Computed values

[HSE06 on r2SCAN geometries] non-crystalline In–Ga–Zn oxide with [In]:[Ga]:[Zn] = 3:1:2, O vacancy (charge +1; the missing O was bonded to 3 In; nearest metals In at 2.0 Å, In at 2.0 Å, In at 2.2 Å, Ga at 3.5 Å and Zn at 3.7 Å) (remark: not checked against measurements; a learned potential made the glass; this form is never the stable one in HSE06): square root of the second central moment of the full EPR spectrum due to In, Ga and H hyperfine interactions = 219.3 mT, rms EPR linewidth ΔB_rms (whole pattern, In, Ga and H hyperfine structure, top-contributing nucleus left out) = 97.2 mT, spin participation number divided by the number of atoms in the cell (N ≈ 170) = 0.069
[r2SCAN] amorphous InGaZnO4 of low density (5.53 g/cm³), O vacancy (charge +1; the missing O was bonded to 1 In and 2 Ga; nearest metals Ga at 1.7 Å, In at 1.8 Å, Ga at 2.5 Å, Zn at 3.4 Å and In at 3.4 Å) (remark: not checked against measurements; a learned potential made the glass; this form is never the stable one in HSE06): square root of the second central moment of the full EPR spectrum due to In, Ga and H hyperfine interactions = 130.6 mT, rms EPR linewidth ΔB_rms (whole pattern, In, Ga and H hyperfine structure, top-contributing nucleus left out) = 49.1 mT, spin participation number divided by the number of atoms in the cell (N ≈ 170) = 0.051
[HSE06 on r2SCAN geometries] non-crystalline In–Ga–Zn oxide with [In]:[Ga]:[Zn] = 4:1:1, interstitial H (charge 0; as H on metal; nearest metals Zn at 1.8 Å, Zn at 2.3 Å, Zn at 2.3 Å, Ga at 2.3 Å and Ga at 2.5 Å) (remark: not checked against measurements; a learned potential made the glass; the structure isn't a minimum in HSE06; this form is never the stable one in HSE06): square root of the second central moment of the full EPR spectrum due to In, Ga and H hyperfine interactions = 17.4 mT, rms EPR linewidth ΔB_rms (whole pattern, In, Ga and H hyperfine structure, top-contributing nucleus left out) = 3.2 mT, spin participation number divided by the number of atoms in the cell (N ≈ 170) = 0.030
[r2SCAN] non-crystalline In–Ga–Zn oxide with [In]:[Ga]:[Zn] = 4:2:3, O vacancy (charge +1; the missing O was bonded to 2 In and 1 Zn; nearest metals In at 2.0 Å, Zn at 2.1 Å, In at 2.2 Å, Ga at 3.5 Å and In at 3.5 Å) (remark: not checked against measurements; a learned potential made the glass; it may ionize in a larger cell; this form is never the stable one in HSE06): square root of the second central moment of the full EPR spectrum due to In, Ga and H hyperfine interactions = 349.7 mT, rms EPR linewidth ΔB_rms (whole pattern, In, Ga and H hyperfine structure, top-contributing nucleus left out) = 113.6 mT, spin participation number divided by the number of atoms in the cell (N ≈ 170) = 0.064